Calculated properties

RPBE gives the (112) surface plane of Ga4LuNi (space group Cmcm, no. 63) (remark: on (112), C next to Ni, O to Ga and Lu) a dissociation barrier of adsorbed CO2 (RPBE) of 0.62 eV, a dissociative adsorption barrier of gas-phase CO2 (RPBE) of 0.226 eV, a final-state energy EFS for CO2 dissociation (adjacent fragments, RPBE) of -0.95 eV and a RPBE transition-state energy for CO2 dissociation of 0.23 eV. RPBE predicts that the (011) surface of Sr3Bi5 (space group Fdd2) (remark: on the Sr side of (011), next to Sr) has a dissociation barrier of adsorbed CO2 (RPBE) of 0.97 eV, a dissociative adsorption barrier of gas-phase CO2 (RPBE) of 0.218 eV, a final-state energy EFS for CO2 dissociation (adjacent fragments, RPBE) of -0.03 eV and a RPBE transition-state energy for CO2 dissociation of 0.22 eV.